HfWN [P31m], neutral Hf interstitial, 27-site supercell by DFT (LDA) -> density of electronic states g(E) within roughly 0.4 eV on either side of the Fermi level 0.370 states/eV per atom
monoclinic Nb6C5 [C2/m], (110) surface, 9.1 Å film by DFT (PBEsol) -> work function φ 2.82 eV